FeCo4Ir (P4/mmm); DFT (r2SCAN); DOS at EF with SOC: 0.68 per eV per atom; cohesive energy including spin-orbit coupling: 4.97 eV atom⁻¹
Y3Ru2Rh (Cmmm); DFT (r2SCAN); Re εr at 633 nm wavelength: -2.0; ε2 at 633 nm: 12
zinc hexafluorozirconate (R-3); DFT (r2SCAN); main component Vzz of the EFG tensor at Zn: -0.26 ×10²¹ V/m²; quadrupole asymmetry parameter for zinc: 0.00; unsigned quadrupole coupling constant (QCC) of Zn: 0.771 MHz; highest zero-field quadrupole resonance frequency of the Zn nuclei: 0.231 MHz; main component Vzz of the EFG tensor at Zr: -0.59 ×10²¹ V/m²; quadrupole asymmetry parameter for zirconium: 0.00
V12Al3C8 (P63/mcm); DFT (r2SCAN); L*: 77; CIELAB red-green coordinate a*: 0.00; CIE 1976 b* coordinate: 4; C* (CIELAB color): 4
gamma-NaAsSe2; r2SCAN+rVV10; shear modulus: 9.8 GPa; E: 25.6 GPa; Poisson's ratio (μ): 0.30; density ρ: 4.16 g/cm3; bulk modulus: 21.1 GPa; A^U: 2.5
Mn2HfGe4O12 (P4/nbm); r2SCAN+U; magnetization M: 0.00 μB/atom
CsCd5Cl11 (C2/m); r2SCAN+rVV10; ΔE(VB1–VB2): 0.22 eV
Rb5GaBr6 (C2/m); hybrid DFT (HSE06); calculated minimum direct band gap: 4.81 eV; bandgap calculated with spin–orbit coupling (SOC): 4.79 eV